BaCo2P2O8 (R-3, #148), neutral O vacancy (4-fold site), 52-atom cell, μi = μi(pure element); DFT (r2SCAN) (remark: doubtful); energy of formation 3.9 eV
Mg7In (C2/m, #12), neutral In vacancy, in the indium-rich limit, using a cell of 32 atoms; hybrid DFT (HSE06) (remark: doubtful: it includes the strain energy of another functional's geometry); energy of formation 1.4 eV
La5Ru2Au (Fmmm, #69), neutral Ru vacancy, 32-atom cell, μi = μi(pure element); r²SCAN+SOC; energy of formation 1.2 eV
In2Se (P6_3/mmc, #194), neutral In vacancy, in the indium-rich limit, using a cell of 24 atoms; r²SCAN+SOC; energy of formation -0.2 eV